NdCeMg4Si4 [I4/mmm] by MS-PBEl -> magnetic moment per atom 0.41 μ_B/atom